Computed values

## Mn2(SO4)3 in P21/c
r2SCAN+U results
electron density-of-states effective mass: 7.1 mₑ
electron effective density of states (Nc) at 300 K: 4.8e+20 per cm³
energy distance to the next-lowest conduction band with the same spin orientation: 0.00 eV
E_CBM(opposite spin) − E_CBM: 2.30 eV
m_h: 4.4 mₑ
m_dh*: 2.6 mₑ

## RuO2F in Pnna
DFT-r2SCAN results
electron density-of-states effective mass: 10 mₑ
electron effective density of states (Nc) at 300 K: 7.9e+20 per cm³
energy distance to the next-lowest conduction band with the same spin orientation: 0.00 eV
m_h: 3.3 mₑ
m_dh*: 8.2 mₑ
effective density of states in the valence band at 300 K: 5.8e+20 per cm³

## CsFeF4 in P4/nmm
r2SCAN+U results
electron density-of-states effective mass: 31 mₑ
electron effective density of states (Nc) at 300 K: 4.3e+21 per cm³
energy distance to the next-lowest conduction band with the same spin orientation: 0.00 eV
m_h: 5.9 mₑ
m_dh*: 11 mₑ
effective density of states in the valence band at 300 K: 8.7e+20 per cm³

## NaBeAsO4 in I-4
DFT-r2SCAN results
electron density-of-states effective mass: 0.53 mₑ
electron effective density of states (Nc) at 300 K: 9.6e+18 per cm³
energy separation to the next conduction band: 3.59 eV
m_h: 3.0 mₑ
m_dh*: 7.9 mₑ
effective density of states in the valence band at 300 K: 5.6e+20 per cm³

## MgFe2I8 in C2/m
r2SCAN+U+rVV10 results
electron density-of-states effective mass: 4.1 mₑ
electron effective density of states (Nc) at 300 K: 2.1e+20 per cm³
energy distance to the next-lowest conduction band with the same spin orientation: 0.03 eV
m_h: 2.9 mₑ
m_dh*: 4.2 mₑ
effective density of states in the valence band at 300 K: 2.2e+20 per cm³

## CrSbSe in P213
DFT-r2SCAN results
electron density-of-states effective mass: 2.5 mₑ
electron effective density of states (Nc) at 300 K: 1e+20 per cm³
energy distance to the next-lowest conduction band with the same spin orientation: 0.00 eV
E_CBM(opposite spin) − E_CBM: 0.57 eV
m_h: 0.67 mₑ
m_dh*: 2.3 mₑ

## LiBiO2 in P4/nmm
r2SCAN+rVV10 results
electron density-of-states effective mass: 0.88 mₑ
electron effective density of states (Nc) at 300 K: 2.1e+19 per cm³
energy separation to the next conduction band: 0.00 eV
m_h: 0.39 mₑ
m_dh*: 2.7 mₑ
effective density of states in the valence band at 300 K: 1.1e+20 per cm³

## HgAl2S4 in I-4
DFT-r2SCAN results
electron density-of-states effective mass: 0.29 mₑ
electron effective density of states (Nc) at 300 K: 4e+18 per cm³
energy separation to the next conduction band: 1.47 eV
m_h: 2.3 mₑ
m_dh*: 6.7 mₑ
effective density of states in the valence band at 300 K: 4.3e+20 per cm³

## MnVO3-II
r2SCAN+U results
electron density-of-states effective mass: 3.0 mₑ
electron effective density of states (Nc) at 300 K: 1.3e+20 per cm³
energy distance to the next-lowest conduction band with the same spin orientation: 0.62 eV
m_h: 4.6 mₑ
m_dh*: 4.9 mₑ
effective density of states in the valence band at 300 K: 2.8e+20 per cm³

## NaGaTeO5 in C2/c
DFT-r2SCAN results
electron density-of-states effective mass: 0.40 mₑ
electron effective density of states (Nc) at 300 K: 6.3e+18 per cm³
energy separation to the next conduction band: 2.68 eV
m_h: 2.5 mₑ
m_dh*: 2.4 mₑ
effective density of states in the valence band at 300 K: 9.5e+19 per cm³

## Cs2HgSnCl6 in Fm-3m
r2SCAN+rVV10 results
electron density-of-states effective mass: 0.64 mₑ
electron effective density of states (Nc) at 300 K: 1.3e+19 per cm³
energy separation to the next conduction band: 3.64 eV
m_h: 0.49 mₑ
m_dh*: 3.6 mₑ
effective density of states in the valence band at 300 K: 1.7e+20 per cm³

## CaCr2O7 in P21
DFT-r2SCAN results
electron density-of-states effective mass: 20 mₑ
electron effective density of states (Nc) at 300 K: 2.2e+21 per cm³
energy separation to the next conduction band: 0.00 eV
m_h: 20 mₑ
m_dh*: 14 mₑ
effective density of states in the valence band at 300 K: 1.3e+21 per cm³